DFT results

PBEsol predicts that (110)-twinned MnP-type NiSi with Ni replaced by Ru at the twin boundary (1.47 solute atoms per nm²) (remark: not checked against measurements) has a segregation energy from the same sort of site in bulk NiSi (negative if bound) at the most stable site of -0.13 eV.